1. hexagonal O6Ti5Zr (P-62m, #189): LDA (remark: doubtful: it includes the strain energy of another functional's geometry) mixing energy relative to TiO and ZrO in the P-62m structure 24.20 meV atom⁻¹